Simulation summary

tetragonal MgCdHgZnTe4 (space group I-4, No. 82), Zn_Mg^{0}, 32-atom cell by hybrid DFT (HSE06) => calculated widest gap in the density of states around E_F 1.632 eV, calculated energy separation between the highest filled and lowest empty states 1.632 eV
trigonal ordered In0.5Ga0.5Sb (space group P3m1, No. 156) by PET-MAD-S 1.6+D3(BJ) (machine-learned potential) => bulk modulus 46 GPa
trigonal InAl5N6 (space group P3m1, No. 156), Si_N (site 4 of 6), 1 in 24 by DFT (r2SCAN) => a-axis lattice constant 3.202 Å, cell length c 15.70 Å, average nearest-neighbor distance at the 4-coordinate dopant site 2.241 Å, relative variation of the volume per atom 3.774 %
Na3Bi (space group Fm-3m), (110) surface, 13.4 Å film by PET-OMAD-S (machine-learned potential) => surface energy σ 0.35 J/m2
monoclinic ordered Si1.5Ge1.5N4 (space group Pm, No. 6) by PET-OMat-S (machine-learned potential) => E_f -0.62 eV/atom
monoclinic Na6ZnGe2 (space group C2/m, No. 12) by DFT (r2SCAN) => a-axis lattice constant 9.664 Å, unit cell dimension b 5.187 Å, cell length c 8.985 Å, density ρ 2.611 g/cm3, average nearest-neighbor distance 2.814 Å, angle β between the conventional lattice vectors a and c 100.1 degrees
rhombohedral InSc2AlO6 (space group R3, No. 146) by MACE-MPA-0 (machine-learned potential) => C44 80.82 GPa, highest Γ-point phonon frequency of the simulation cell 631.2 cm-1, Hill-averaged Poisson ratio 0.286, polycrystalline P-wave velocity 7.653 km s⁻¹, S-wave velocity of the polycrystalline material 4.193 km s⁻¹, Debye temperature derived from elastic moduli 619.1 K
orthorhombic ordered Ta0.5Nb0.5P (010) (space group Pmm2, No. 25), 8.3 Å film by DFT (PBEsol) => surface energy σ 3.10 J/m2
hcp lead (0001), 14.6 Å film by DFT-LDA => WF 3.99 eV [experiment: Pb (Fm-3m): work function 4 eV (value at 0 K)]
spinel SiGe2N4 by revPBE (remark: doubtful: it includes the strain energy of another functional's geometry) => enthalpy of mixing ΔH_mix from the Fd-3m end members Ge3N4 and Si3N4 84.43 meV per atom
trigonal Co2TaNb5S12 (space group P321, No. 150) by LAK (remark: doubtful: it includes the strain energy of another functional's geometry) => enthalpy of mixing ΔH_mix from the P6322 end members CoTa3S6 and CoNb3S6 1.300 meV per atom
trigonal ordered CdS0.75Se0.25 (space group P3m1, No. 156), Au_Cd (site 4 of 4), 6.25% Au by DFT (PBEsol) (remark: doubtful) => net spin magnetisation per cell 0.428 Bohr magnetons, highest spin moment of any atom 0.103 Bohr magnetons